r²SCAN+rVV10 gives C₁₅H₁₅F₃N₄O₂ (P1̄, #2) an electron density-of-states effective mass of 6.9 m_e, an effective conduction band density of states (300 K) of 4.5e+20 cm⁻³, an energy of the next conduction band above the lowest one of 0.08 eV, a m_h of 3.1 m_e, a m_dh* of 4.6 m_e and a N_V (300 K) of 2.5e+20 cm⁻³.
r²SCAN predicts that Ba₄Nd₂Cu₂O₉ (P4̄n2, #118) has an electron density-of-states effective mass of 9.0 m_e, an effective conduction band density of states (300 K) of 6.7e+20 cm⁻³, a spacing of the two lowest conduction bands in the spin channel of the CBM of 0.00 eV, a m_h of 1.1 m_e, a m_dh* of 5.7 m_e and a N_V (300 K) of 3.4e+20 cm⁻³.